First-principles data

Compound & System & Theory & Remark & E_rem, lowest value among the sites found, any ligands sourced from the surface [eV] \\
\hline
Si(110):H (one H per top Si atom) after 2.4 nm⁻² of the H is displaced by Br & removal of one surface atom as SiBr2(g), 1.25 nm^2 surface supercell & HSE06//r²SCAN+rVV10 & not checked against measurements; an upper bound & 4.93 \\
rearranged surface-fluorinated m-ZrO₂(1̄11) slab bearing F, with a further 2 F substituted for each of 0.8 O atoms per nm² & removal of one surface atom as ZrF4(g), 1.33 nm^2 surface supercell & r²SCAN+rVV10 & not checked against measurements; a rebuilt layer, which a real surface needn't reach; an upper bound & 3.01 \\
Si0.5Ge0.5(100), with OH on each dimer's Si and H on its Ge, on alternate sides of the row & removal of one surface atom as Si(g), 1.23 nm² cell & HSE06//r²SCAN+rVV10 & not checked against measurements; an upper bound; one random arrangement of the alloy & 6.26 \\
initially bare Ge(100), with buckled dimers (p(2×2)), after adsorbing 6.3 Br per nm² & removal of one surface atom as GeBr2(g), 1.28 nm² cell & RPBE//r²SCAN+rVV10 & not checked against measurements; an upper bound & 1.63 \\